Simulation summary

PBEsol predicts that Ir4P3N5 (space group P1) (remark: doubtful: two programs disagree under PBEsol) has an energy of mixing from IrN2 and IrP2 in the P21/c structure of 93.31 meV/atom.